r²SCAN run on diffusion of the interstitial F along the coincidence interface of Si-terminated CoSi2(111) with β-Si3N4(0001), matched at 4:1 surface cells, rotated by 0°, Si3N4 strained by -1.2% and -1.2% (remark: this method missed its lab check; an idealized interface; some host atoms leave their sites in the lowest form; depends on the coverage, as the cell is narrow) finished: migration barrier in the easiest direction minus the bulk's = -0.09 eV, migration barrier in the easiest direction minus the bulk's, plus the segregation energy = -1.91 eV